1. Hf₂S₃Se [C2/m, No. 12]: r2SCAN+D3(BJ) (remark: doubtful) mean electron effective mass 0.47 electron masses
2. PdScAs [F4̄3m, No. 216]: LDA mean electron effective mass 0.63 electron masses
3. SnCdSiO₅ [C2/c, No. 15]: MGGAC mean electron effective mass 0.35 electron masses
4. Y2ScInN4 [Pmmm]: PBEsol mean electron effective mass 0.21 electron masses
5. LiNaS₂ [P6̄m2, No. 187]: BEEF-vdW mean electron effective mass 0.32 electron masses
6. Li₂SiN₂ [I4/mmm, No. 139], with the lattice vectors of Li₂CN₂: AM05 mean electron effective mass 0.31 electron masses
7. MgHgCd₂S₄ [Pmm2, No. 25]: r2SCAN mean electron effective mass 0.17 electron masses
8. Pt₂NaS₃ [R3̄m, No. 166]: r2SCAN mean electron effective mass 0.43 electron masses
9. AlGa₄Sb₄As [Imm2, No. 44]: r2SCAN (remark: doubtful) mean electron effective mass 0.15 electron masses
10. Sc2GeSe4 [C2/m]: LDA (remark: doubtful: the gap is so narrow that the bands may be inverted) mean electron effective mass 0.32 electron masses
11. LuNa₃Cl₆ [R3, No. 146]: PBEsol mean electron effective mass 0.40 electron masses
12. Sr3STe2 [P-3m1]: GLLB-SC mean electron effective mass 0.40 electron masses
13. TiSiC₂ [P6₃mc, No. 186]: PBEsol mean electron effective mass 0.35 electron masses
14. Ag₂CuRbTeSe [Cm, No. 8]: r2SCAN mean electron effective mass 0.46 electron masses
15. SrH₂CaO₂BrCl [Cm, No. 8]: r2SCAN mean electron effective mass 0.40 electron masses
16. HgBeS₂ [P4̄m2, No. 115]: HSE06 mean electron effective mass 0.20 electron masses